First-principles data

Compound; Space group; System; Method; Remark; Result
Hf2Cr3Ir; P63/mmc; -; PET-OMat-S (machine-learned potential); -; "elastic constant C44 67.51 GPa; polycrystalline Poisson's ratio ν (Hill average) 0.352"
Sn₂Ge₃Si; Cm; -; HSE06 hybrid DFT; -; mean atomic volume 26.0 A^3/atom
Y₂Pt₂Bi (100); P4/mbm; 3.9 Å thin film; BEEF-vdW; -; electron work function 4.45 eV
W₇Mo₅ (100); C2/m; 13.3 Å thin film; HSE06 hybrid DFT; -; electron work function 4.74 eV
Cs₃RbAu₂Sb₂; Pm; Se atom occupying a Sb lattice site (SeSb) (site 2 of 2), on 1 of 8 sublattice sites; HSE06 hybrid DFT; -; "calculated maximum gap around the Fermi energy 1.023 eV; maximum local spin moment 0.052 μB"
CuPSe; Pnma; (001) surface, 10.7 Å film; HISS; doubtful: it includes the strain energy of another functional's geometry; surface energy γ 1.23 J m⁻²
MoInF₆; R3̄; -; HSE06 hybrid DFT; -; "calculated maximum gap around the Fermi energy 3.338 eV; calculated energy of the lowest unoccupied state relative to the highest occupied state 3.338 eV; maximum local spin moment 2.019 μB"
Ti₄Rh₄AsP₃; P4̄3m; -; vdW-DF3-opt2; -; CBM effective mass 0.61 m₀
In₄Ga₄SeTe₇; Pm; Ge atom occupying a Ga lattice site (GeGa) (site 2 of 4), on 1 of 8 sublattice sites; HSE06+D3(BJ); doubtful; "M_tot per cell 0.500 μB; maximum local spin moment 0.083 μB"
rock salt ZrN; Fm3̄m; Cr atom occupying a Zr lattice site (CrZr), 12.5% Cr-doped; HSE06 hybrid DFT; -; "electronic DOS in a window of about ±0.4 eV centered on the Fermi energy 0.276 states/eV per atom; spin polarization around the Fermi energy -1.01 %; M_tot per cell 2.384 μB; maximum local spin moment 2.526 μB"
In₃Se₂S; C2/m; -; r2SCAN+rVV10; -; "calculated maximum gap around the Fermi energy 1.406 eV; calculated energy of the lowest unoccupied state relative to the highest occupied state 1.406 eV"
Ga₂Mg₅Bi; I4/mmm; -; HSE06 hybrid DFT; doubtful: it includes the strain energy of another functional's geometry; ΔH_mix relative to GaBi₃ (Pm3̄m) and GaMg₃ (Pm3̄m) -24.07 meV atom⁻¹
Y₃Pt₄Ge₄; C2/m; neutral Y interstitial (Yᵢ), periodic cell with 33 atoms; DFT (PBEsol); -; electronic DOS in a window of about ±0.4 eV centered on the Fermi energy 0.378 states/eV per atom
TlBr; P6₃/mmc; Hg atom occupying a Tl lattice site (HgTl), on 1 of 18 sublattice sites; evGW0@r2SCAN; -; calculated energy of the lowest unoccupied state relative to the highest occupied state 1.631 eV
CoMn₂S₄; C2/m; -; DFT (PBEsol); not the ground state; mean atomic volume 13.0 A^3/atom
W₂MoPd; P4/nmm; -; HSE06 hybrid DFT; -; mean atomic volume 15.4 A^3/atom